Calculated properties

At the r²SCAN level, a (110) slab of elpasolite (dipotassium sodium hexafluoroaluminate) (thickness t = 8.6 Å) shows an electron affinity (EA) of 1.6 eV. At the PBE+D3 level, a (112̄0) slab of Al₄BiAs₂Sb (R3m) (thickness t = 6.4 Å) (remark: doubtful: it includes the strain energy of another functional's geometry) shows a surface energy γ of 0.7 J m⁻². According to r²SCAN, a (001) slab of FeB-type titanium monosilicide (Pnma) (thickness t = 7.4 Å) has a work function φ of 4.1 eV. According to PBE, a (101̄1) slab of ilmenite-type LN (R3̄) (thickness t = 8.7 Å) has an average distance from each atom to its closest neighbor of 1.889 Å, a z_max − z_min of the slab's atomic positions of 8.033 Å and a minimum atomic pair distance r_min of 1.768 Å. At the LDA level, β-germanium(IV) nitride (P6₃/m) (remark: doubtful: it includes the strain energy of another functional's geometry) shows a ΔH_f of -0.4 eV/atom. When Ge3N4 (phase not stated) is measured, the formation enthalpy is -68.2 kJ/mol (298 K). At the HSE06@PBE level, the (100) surface of β-Ga2O3 (C2/m) (6.1 Å film) shows a calculated energy band gap of 3.7 eV. Measurements on bulk Ga2O3 (β, C2/m) find an optical gap of 4.7 eV (single crystal, (100) face, UV transmission). According to HSE06, Bi₄Sb₂STe₈ (C2/m) has a calculated energy band gap of 0.6 eV. According to GLLB-SC, Ga5As4Sb (Imm2) has an average electron effective mass of 0.03 m_0.